{"compound": "Au4CuGaAs", "space_group": "P4/mmm", "method": "DFT (r2SCAN)", "ΔEf [eV/atom]": 0.03}
{"compound": "ordered Mg0.5Zn1.5Ag", "space_group": "P6/mmm", "method": "hybrid DFT (HSE06)", "ΔEf [eV/atom]": -0.08}
{"compound": "ordered Rb0.5Li0.5I", "space_group": "Cmcm", "method": "PBEsol+D3", "ΔEf [eV/atom]": -1.64}
{"compound": "RbTaF6", "space_group": "Fm-3m", "method": "DFT (r2SCAN)", "ΔEf [eV/atom]": -3.50}
{"compound": "MnRu2Sb", "space_group": "Fm-3m", "method": "DFT (r2SCAN)", "ΔEf [eV/atom]": -0.24}
{"compound": "Ba3CuN2O", "space_group": "P4/mmm", "method": "DFT (r2SCAN)", "ΔEf [eV/atom]": -1.12}
{"compound": "InTaF6", "space_group": "Fm-3m", "method": "SCAN", "remark": "doubtful: it includes the strain energy of another functional's geometry", "ΔEf [eV/atom]": -3.04}
{"compound": "AgSnGaF6", "space_group": "P3", "method": "rVV10", "ΔEf [eV/atom]": -2.24}
{"compound": "Pb4ZnS3Se2", "space_group": "I4mm", "method": "PET-MAD-S 1.6 (machine-learned potential)", "ΔEf [eV/atom]": -0.63}
{"compound": "ordered Ge0.75Si0.25", "space_group": "R3m", "method": "optB86b-vdW", "remark": "doubtful: it includes the strain energy of another functional's geometry", "ΔEf [eV/atom]": 0.02}
{"compound": "Pb2CdI6", "space_group": "P-31m", "method": "rVV10", "ΔEf [eV/atom]": -0.96}
{"compound": "HfPbO4", "space_group": "Pmmm", "method": "DFT-PBEsol", "ΔEf [eV/atom]": -2.17}
{"compound": "KAgCl2", "space_group": "P-4m2", "method": "DFT-PBEsol", "ΔEf [eV/atom]": -1.18}
{"compound": "InPbS3", "space_group": "P-31m", "method": "BEEF-vdW", "ΔEf [eV/atom]": -0.31}
{"compound": "ordered HfTaSe0.75S0.25", "space_group": "I4mm", "method": "r2SCAN+D3(BJ)", "ΔEf [eV/atom]": -0.93}
{"compound": "Ca4Ga2Al", "space_group": "R-3m", "method": "hybrid DFT (HSE06)", "ΔEf [eV/atom]": -0.28}
{"compound": "Li3SeO4F", "space_group": "P-43m", "method": "hybrid DFT (HSE06)", "ΔEf [eV/atom]": -1.72}
{"compound": "SrCaNH", "space_group": "R3m", "method": "DFT (r2SCAN)", "ΔEf [eV/atom]": -0.85}
{"compound": "SrPbN2", "space_group": "I-42d", "method": "WC", "ΔEf [eV/atom]": -0.19}
{"compound": "Sr2InSi", "space_group": "Amm2", "method": "DFT-PBEsol", "ΔEf [eV/atom]": -0.45}
{"compound": "Mg2CdSc6Hg3", "space_group": "Cmmm", "method": "DFT (r2SCAN)", "ΔEf [eV/atom]": -0.34}
{"compound": "ordered GaTe0.5Se0.25S0.25", "space_group": "R3m", "method": "vdW-DF-C09", "ΔEf [eV/atom]": -0.45}
{"compound": "WZr2TiN4", "space_group": "Pmm2", "method": "MS2", "ΔEf [eV/atom]": -1.34}
{"compound": "Cu2HfAs2", "space_group": "P-3m1", "method": "WC", "ΔEf [eV/atom]": -0.36}